First-principles data

CdSe (space group R3m) by r2SCAN meta-GGA => D_calc 5.494 g/cc, mean nearest-neighbor separation 2.658 Å, a 4.342 Å, c-axis lattice parameter 42.51 Å, average Cd-site bond length (4 nearest neighbors) 2.658 Å [measured: CdSe (P63mc): density = 5.66 g/cm³]
HgLi2SiSe3Te (space group P1), P1 configuration, 67% heteroatomic pairs by HSE06 hybrid DFT => theoretical band gap 2.7 eV